DFT results

[DFT-PBEsol] Cu4Nb2TiTa (space group P4mm, #99), at 16 gigapascals: theoretical band gap = 0.00 eV
[DFT-PBE] Ga5CoTi (space group P4/mmm, #123): theoretical band gap = 0.00 eV
[LAK] Ni2PtFe (space group Pmma, #51): theoretical band gap = 0.00 eV
[DFT-PBE] InPtMn (space group P63/mmc, #194): theoretical band gap = 0.00 eV